[ωB97M(2)//PBE0-D3(BJ)] gas-phase reaction V(NEtMe)4 + NH3 → V(NH2)(NEtMe)3 + HNEtMe (remark: not checked against measurements; the barrier from the reactants' complex may be much higher): Δ‡H (one step, 298 K, from separated reactants) = 58.6 kJ mol⁻¹
[CCSD(T)//PBE0-D3(BJ)] gas-phase reaction AlH2(NEtMe) → AlH + HNEtMe (remark: not checked against measurements): one-step enthalpic barrier at 298 K = 272.7 kJ mol⁻¹
[PBE0-D3(BJ)] the gas-phase reaction SiMe3(NMe2) + NH3 → SiMe2(NH2)(NMe2) + CH4 (remark: not checked against measurements; the barrier from the reactants' complex may be much higher): Δ‡H (one step, 298 K, from separated reactants) = 198.6 kJ mol⁻¹, entropy of the transition state relative to the separated reactants at 298 K and 1 bar, single step = -161 J/(mol K)
[ωB97M-V//ωB97X-D3(BJ)] gas-phase protolysis Rh(acac)(cod) + N2H4 → Rh(NH2NH)(cod) + Hacac, Hacac: acetylacetone (enol), acac: acetylacetonate, cod: 1,5-cyclooctadiene (remark: this method missed its lab check on activation energies; the saddle lies below the separated products): enthalpy of activation at 298 K (singlet pathway, from separated reactants) = 66.6 kJ mol⁻¹
[CCSD(T)//ωB97X-D3(BJ)] the gas-phase abstraction RuCl4 + SiH3 → RuCl3 + SiH3Cl (remark: the same calculation in ωB97M-V missed its lab check on activation energies; a ground state's spin is unsure; its basis overbinds saddles with such heavy atoms, so the barrier is probably too low): enthalpy of activation at 298 K relative to the separated reactants on the quartet path = -211.1 kJ mol⁻¹
[PBE0-D3(BJ)] gas-phase reaction TaCl4(NHMe) → TaHCl4 + HN=CH2 (remark: not checked against measurements; the saddle lies below the separated products): one-step enthalpic barrier at 298 K = 189.2 kJ mol⁻¹, ΔS‡ (298 K, 1 bar), one step = -16 J/(mol K)
[r²SCAN-D4//PBE0-D3(BJ)] gas-phase reaction RhCl3 + SiH4 → RhHCl2 + SiH3Cl (remark: not checked against measurements; a ground state's spin is unsure; the reactants first form a complex; the products need a change of spin; a lower saddle may have been missed; oxidative addition wasn't searched): Δ‡H (one step, 298 K, from separated reactants) = -66.9 kJ mol⁻¹
[ωB97M(2)//PBE0-D3(BJ)] the gas-phase reaction Al(CH3CH(CH3)O)Cl2 → Al(CH3)Cl2 + CH3CHO (remark: the same calculation in ωB97M-V missed its lab check on main-group barriers; the saddle lies below the separated products): enthalpy barrier at 298 K for one step = 147.5 kJ mol⁻¹
[CCSD(T)//PBE0-D3(BJ)] gas-phase reaction MoBr5 + NH3 → MoBr4(NH2) + HBr (remark: not checked against measurements; the barrier from the reactants' complex may be much higher): Δ‡H (one step, 298 K, from separated reactants) = 36.1 kJ mol⁻¹
[PW6B95-D3(BJ)//ωB97X-D3(BJ)] gas-phase protolysis CoCp(CO)2 + HCOOH → Co(HCOO)(CO)2 + CpH (remark: the same calculation in ωB97M-V missed its lab check on activation energies): activation enthalpy ΔH‡ at 298 K for the triplet pathway from isolated reactants = 61.6 kJ mol⁻¹
[ωB97M-V//PBE0-D3(BJ)] the gas-phase reaction HfCp2(OiPr)2 → HfCp2(OH)(OiPr) + propene (remark: not checked against measurements): one-step enthalpic barrier at 298 K = 263.4 kJ mol⁻¹, ΔG^‡ for one step at 298 K, 1 bar = 260 kJ mol⁻¹, ΔG^‡ for one step at 500 K, 1 bar = 258 kJ mol⁻¹, ΔG^‡ for one step at 700 K, 1 bar = 256 kJ mol⁻¹
[ωB97M-V//ωB97X-D3(BJ)] gas-phase ligand exchange Si(CH3)3(N(CH3)2) + SiH3N(CH3)2 → Si(CH3)2(N(CH3)2)2 + SiH3CH3 (remark: not checked against measurements): enthalpy of activation at 298 K (singlet pathway, from separated reactants) = 198.1 kJ mol⁻¹
[ωB97M-V//ωB97X-D3(BJ)] the gas-phase reaction Hf(N(CH3)2)3Cp + Si(OH)(NH2)3 → Hf(OSi(NH2)3)(N(CH3)2)3 + CpH, second reactant: a molecular model of a silanol on nitride; surface modeled: silicon nitride (remark: not checked against measurements; another of the model's groups binds in the highest saddle, which may lie too low): enthalpy of activation at 298 K (singlet pathway, from separated reactants) = 18.4 kJ mol⁻¹
[r²SCAN-D4//ωB97X-D3(BJ)] gas-phase reaction CoCp2 + Si(OH)(NH2)3 → Co(OSi(NH2)3)Cp + CpH, second reactant: a molecular model of a silanol on nitride; surface modeled: silicon nitride (remark: not checked against measurements; the saddle lies below the separated products; another of the model's groups binds in the highest saddle, which may lie too low): enthalpy of activation at 298 K relative to the separated reactants on the quartet path = 72.9 kJ mol⁻¹
[CCSD(T)//PBE0-D3(BJ)] gas-phase reaction As(NEt2)3 → As(NHEt)(NEt2)2 + C2H4 (remark: not checked against measurements): one-step enthalpic barrier at 298 K = 263.1 kJ mol⁻¹
[ωB97M(2)//PBE0-D3(BJ)] gas-phase reaction HfCl3(NHtBu) → HfCl3(NH2) + Me2C=CH2 (remark: not checked against measurements): one-step enthalpic barrier at 298 K = 269.9 kJ mol⁻¹
[CCSD(T)//PBE0-D3(BJ)] the gas-phase reaction SiMe2Cl2 + HF → SiMe2FCl + HCl (remark: not checked against measurements; the barrier from the reactants' complex may be much higher): Δ‡H (one step, 298 K, from separated reactants) = 118.1 kJ mol⁻¹
[CCSD(T)//PBE0-D3(BJ)] gas-phase reaction Ca(Me-amd)2 + H2O → Ca(OH)(Me-amd) + HMe-amd, Me-amd: N,N'-dimethylacetamidinato (remark: not checked against measurements; the saddle lies below the separated products; the reactants first form a complex; the barrier from the reactants' complex may be much higher): Δ‡H (one step, 298 K, from separated reactants) = -62.0 kJ mol⁻¹
[CCSD(T)//PBE0-D3(BJ)] the gas-phase reaction SiH2Me2 + H2O → SiH2Me(OH) + CH4 (remark: not checked against measurements; the barrier from the reactants' complex may be much higher): Δ‡H (one step, 298 K, from separated reactants) = 194.6 kJ mol⁻¹
[CCSD(T)//PBE0-D3(BJ)] gas-phase reaction SnH3(OEt) → SnH3(OH) + C2H4 (remark: not checked against measurements): one-step enthalpic barrier at 298 K = 257.9 kJ mol⁻¹
[rev-vdW-DF2//PBE0-D3(BJ)] the gas-phase reaction Al(CH3CH(CH3)O)I2 → AlHI2 + CH3C(CH3)O (remark: the same calculation in ωB97M-V missed its lab check on main-group barriers; the saddle lies below the separated products): enthalpy barrier at 298 K for one step = 105.5 kJ mol⁻¹
[ωB97M-V//PBE0-D3(BJ)] gas-phase reaction Si(NEtMe)4 + H2O → Si(NEtMe)3(OH) + HNEtMe (remark: not checked against measurements; the barrier from the reactants' complex may be much higher): Δ‡H (one step, 298 K, from separated reactants) = 105.7 kJ mol⁻¹, ΔG‡ (298 K, 1 bar), one step, relative to separated reactants = 157 kJ mol⁻¹, ΔG‡ (500 K, 1 bar), one step, relative to separated reactants = 191 kJ mol⁻¹, ΔG‡ (700 K, 1 bar), one step, relative to separated reactants = 225 kJ mol⁻¹
[ωB97M-V//PBE0-D3(BJ)] gas-phase reaction PMe3 + NH3 → PMe2(NH2) + CH4 (remark: not checked against measurements; the barrier from the reactants' complex may be much higher): Δ‡H (one step, 298 K, from separated reactants) = 284.5 kJ mol⁻¹, ΔG‡ (298 K, 1 bar), one step, relative to separated reactants = 324 kJ mol⁻¹, ΔG‡ (500 K, 1 bar), one step, relative to separated reactants = 352 kJ mol⁻¹, ΔG‡ (700 K, 1 bar), one step, relative to separated reactants = 378 kJ mol⁻¹
[PW6B95-D3(BJ)//ωB97X-D3(BJ)] protonolysis reaction MoO₂F₂(g) + CH₃OH(g) → MoO₂(CH₃O)F(g) + HF(g) (remark: the same calculation in ωB97M-V missed its lab check on activation energies): enthalpy of activation at 298 K (singlet pathway, from separated reactants) = 10.2 kJ mol⁻¹